DFT results

formula & symmetry & system & method & remark & equilibrium activation energy of diffusion by Ru vacancies, from its most stable site (Ru-rich) [eV] & equilibrium activation energy of diffusion by Ru vacancies, from its most stable site (Ti-rich) [eV] \\
\hline
cubic RuTi & Pm$\bar{3}$m, cubic & Sb impurity, element-rich limits at μ$_i$ = μ$_i$(pure element) or where a vacancy formation energy reaches zero, other compounds neglected & RPBE on r2SCAN geometries & the same calculation in r2SCAN missed its lab check; this route is in doubt & 8.71 & 4.71 \\